Computed values

We ran RPBE ΔSCF on r2SCAN+rVV10 geometries on a Xe atom (no bond to the surface) of reacted XeF2 (split into Xe (with no bond to the surface) and 2 × F (on Ta)) on bare Ta(110) (coverage 0.81 per nm²) (remark: not checked against measurements; other products may be lower) and found that its E_B(Xe 3d5/2) + Φ(adsorbate-free surface) − E_B(Xe 3d5/2 of Xe bonded to 2 F in gas-phase XeF2) is -4.40 eV.